Computed values

GeSc2Te4 in R3m / rev-vdW-DF2 / E_form: -0.87 eV atom⁻¹
VTa4C5 in C2/m / MACE-MPA-0 (machine-learned potential) / E_form: -0.60 eV atom⁻¹
GaInNAs in P3m1 / LDA / E_form: 0.09 eV atom⁻¹
HgCu2SiO4 in P-3m1 / RPBE (remark: doubtful: it includes the strain energy of another functional's geometry) / E_form: -0.45 eV atom⁻¹
CdSnO2 in P4mm / r²SCAN+D3(BJ) / E_form: -1.14 eV atom⁻¹
NbHfSr2O6 in P4/mmm / PBE (remark: doubtful: it includes the strain energy of another functional's geometry) / E_form: -3.10 eV atom⁻¹
VMnCa3O6 in R-3c / PBE+U / E_form: -2.90 eV atom⁻¹
rock-salt SiC / LDA / E_form: 0.39 eV atom⁻¹ [experiment: SiC (phase not stated): formation enthalpy = -15 kcal/mol (298 K)]
ordered ZrSe1.5Te0.5 in P3m1 / r2SCAN (remark: doubtful: it includes the strain energy of another functional's geometry) / E_form: -1.29 eV atom⁻¹
ordered W0.25Mo0.75Te2 in Pmm2 / PBE (remark: doubtful: it includes the strain energy of another functional's geometry) / E_form: -0.23 eV atom⁻¹
KLaNb2O6 in P4/mmm / AM05 / E_form: -2.81 eV atom⁻¹
W5Ti2 in Fmmm / PBEsol / E_form: -0.03 eV atom⁻¹
Ge5S2Se2Te in R-3m / PW91 (remark: doubtful: it includes the strain energy of another functional's geometry) / E_form: -0.24 eV atom⁻¹
AlLa3 in Pm-3m / LDA / E_form: -0.19 eV atom⁻¹
Nb2ZrHfO8 in C222 / r2SCAN / E_form: -3.15 eV atom⁻¹
Nb2KCsO6 in P4/mmm / MACE-MPA-0 (machine-learned potential) / E_form: -2.46 eV atom⁻¹